First-principles data

PBEsol run on MoZn4 (Im-3m, #229) finished: elastic tensor component C44 = 41.13 GPa, maximum local spin moment = 1.087 Bohr magnetons, isotropic Poisson ratio (VRH) = 0.376
PET-MAD-S 1.6 (machine-learned potential) run on SnGeSi3 (R3m, #160) finished: elastic tensor component C44 = 34.94 GPa, isotropic Poisson ratio (VRH) = 0.262, calculated Vickers hardness (empirical relation) = 6.023 GPa, polycrystalline longitudinal elastic wave velocity v_l = 5.621 km s⁻¹, aggregate shear-wave velocity V_S = 3.193 km s⁻¹, Debye characteristic temperature from elastic data = 369.5 K
PET-MAD-S 1.6+D3(BJ) (machine-learned potential) run on Mg2CdZn2S5 (I-4m2, #119) finished: elastic tensor component C44 = 32.48 GPa, isotropic Poisson ratio (VRH) = 0.344, polycrystalline longitudinal elastic wave velocity v_l = 5.327 km s⁻¹, aggregate shear-wave velocity V_S = 2.598 km s⁻¹, Debye characteristic temperature from elastic data = 312.4 K
PET-OMat-S (machine-learned potential) run on Ga7As5Sb2 (I-4m2) finished: elastic tensor component C44 = 44.03 GPa, isotropic Poisson ratio (VRH) = 0.239, calculated Vickers hardness (empirical relation) = 5.208 GPa, polycrystalline longitudinal elastic wave velocity v_l = 4.425 km s⁻¹, aggregate shear-wave velocity V_S = 2.591 km s⁻¹, Debye characteristic temperature from elastic data = 290.5 K
PET-OMat-S+D3(BJ) (machine-learned potential) run on Sc2InYN4 (R-3m) finished: elastic tensor component C44 = 103.4 GPa, isotropic Poisson ratio (VRH) = 0.238, polycrystalline longitudinal elastic wave velocity v_l = 7.548 km s⁻¹, aggregate shear-wave velocity V_S = 4.425 km s⁻¹, Debye characteristic temperature from elastic data = 631.5 K
PET-MAD-S 1.6 (machine-learned potential) run on HgGa4P4Se (R3m) finished: elastic tensor component C44 = 34.33 GPa, isotropic Poisson ratio (VRH) = 0.263, polycrystalline longitudinal elastic wave velocity v_l = 4.896 km s⁻¹, aggregate shear-wave velocity V_S = 2.777 km s⁻¹, Debye characteristic temperature from elastic data = 329.7 K
PET-MAD-S 1.6 (machine-learned potential) run on Sr2Cu (I4/mcm, #140) finished: elastic tensor component C44 = 6.16 GPa, isotropic Poisson ratio (VRH) = 0.316, polycrystalline longitudinal elastic wave velocity v_l = 3.105 km s⁻¹, aggregate shear-wave velocity V_S = 1.612 km s⁻¹, Debye characteristic temperature from elastic data = 162.8 K
r2SCAN run on SnPtGe (F-43m) finished: elastic tensor component C44 = 15.59 GPa, isotropic Poisson ratio (VRH) = 0.424, polycrystalline longitudinal elastic wave velocity v_l = 3.686 km s⁻¹, aggregate shear-wave velocity V_S = 1.340 km s⁻¹, Debye characteristic temperature from elastic data = 165.5 K
MACE-MPA-0 (machine-learned potential) run on Mg7S5SeTe (R3m, #160) finished: elastic tensor component C44 = 41.37 GPa, isotropic Poisson ratio (VRH) = 0.246, polycrystalline longitudinal elastic wave velocity v_l = 6.034 km s⁻¹, aggregate shear-wave velocity V_S = 3.503 km s⁻¹, Debye characteristic temperature from elastic data = 431.5 K
MACE-MPA-0+D3(BJ) (machine-learned potential) run on Ba2ScAgO4 (P4/mmm) finished: elastic tensor component C44 = 9.17 GPa, isotropic Poisson ratio (VRH) = 0.346
PBEsol run on In2GaNSb2 (P3m1, #156) finished: elastic tensor component C44 = 20.33 GPa, isotropic Poisson ratio (VRH) = 0.325, polycrystalline longitudinal elastic wave velocity v_l = 3.765 km s⁻¹, aggregate shear-wave velocity V_S = 1.919 km s⁻¹, Debye characteristic temperature from elastic data = 217.3 K
PBEsol run on In5As2Sb3 (I-4m2) finished: elastic tensor component C44 = 28.99 GPa, isotropic Poisson ratio (VRH) = 0.297, calculated Vickers hardness (empirical relation) = 3.349 GPa, polycrystalline longitudinal elastic wave velocity v_l = 3.682 km s⁻¹, aggregate shear-wave velocity V_S = 1.980 km s⁻¹, Debye characteristic temperature from elastic data = 207.4 K
MACE-MPA-0 (machine-learned potential) run on AgAlGeO4 (I-4, #82) finished: elastic tensor component C44 = 30.32 GPa, isotropic Poisson ratio (VRH) = 0.314, polycrystalline longitudinal elastic wave velocity v_l = 4.695 km s⁻¹, aggregate shear-wave velocity V_S = 2.447 km s⁻¹, Debye characteristic temperature from elastic data = 330.0 K
PET-OMat-S (machine-learned potential) run on Cs5AuCl4 (I4/mmm, #139) finished: elastic tensor component C44 = 3.66 GPa, isotropic Poisson ratio (VRH) = 0.276, polycrystalline longitudinal elastic wave velocity v_l = 2.221 km s⁻¹, aggregate shear-wave velocity V_S = 1.236 km s⁻¹, Debye characteristic temperature from elastic data = 114.6 K
SevenNet-l3i5 (machine-learned potential) run on TaNb5N6 (R32) finished: elastic tensor component C44 = 174.0 GPa, isotropic Poisson ratio (VRH) = 0.269, polycrystalline longitudinal elastic wave velocity v_l = 8.000 km s⁻¹, aggregate shear-wave velocity V_S = 4.494 km s⁻¹, Debye characteristic temperature from elastic data = 667.9 K
MACE-MPA-0 (machine-learned potential) run on RuCu4Al3 (P3m1, #156) finished: elastic tensor component C44 = 41.51 GPa, isotropic Poisson ratio (VRH) = 0.336, polycrystalline longitudinal elastic wave velocity v_l = 5.220 km s⁻¹, aggregate shear-wave velocity V_S = 2.593 km s⁻¹, Debye characteristic temperature from elastic data = 363.6 K